Computed values

polar orthorhombic HfO<sub>2</sub> (space group 29) with cation-site Gd at 6.25% and compensating O vacancies on 1.56% of the O sublattice, (111)-oriented film at +3% epitaxial strain, biaxial, one Hf<sub>30</sub>Gd<sub>2</sub>O<sub>63</sub> special quasirandom structure, uniform switching through the Pbcm phase, oxygen ions passing through the cation planes by HSE06 on r2SCAN+rVV10 geometries (remark: not checked against measurements) => barrier height for polarization switching 207.2 meV per formula unit
polar orthorhombic ZrO<sub>2</sub> (space group 29) with cation-site Nd at 6.25% and compensating O vacancies on 1.56% of the O sublattice, (001) film, ε<sub>xx</sub> = ε<sub>yy</sub> = 0%, single SQS cell (Zr<sub>30</sub>Nd<sub>2</sub>O<sub>63</sub>), lowest unconstrained switching pathway found, 32 f.u. switched by r2SCAN+rVV10 (remark: not checked against measurements) => barrier height for polarization switching 25.0 meV per formula unit
Pca2₁ ZrO<sub>2</sub> with Sc on 6.25% and V on 6.25% of the cation sites, zero stress, one Zr<sub>28</sub>Sc<sub>2</sub>V<sub>2</sub>O<sub>64</sub> SQS supercell, coherent switching, oxygen moving across the cation planes, Pbcm pathway by PBEsol (remark: not checked against measurements) => barrier height for polarization switching 109.1 meV per formula unit, reaction energy of polarization switching, E<sub>final</sub> − E<sub>initial</sub>, without dopant rearrangement 3.1 meV per formula unit, ferroelectric polarization P<sub>s</sub> along c, half of the total reversal 2P_s 78.5 μC cm⁻²
magnesium- and silicon-codoped wurtzite GaN, with 8.33% and 8.33% of cation sites occupied, respectively, (0001) film, -2% biaxial strain, Ga<sub>40</sub>Mg<sub>4</sub>Si<sub>4</sub>N<sub>48</sub> SQS cell, homogeneous polarization switching via the h-BN-like structure by HSE06 on r2SCAN+rVV10 geometries (remark: not checked against measurements) => barrier height for polarization switching 651.0 meV per formula unit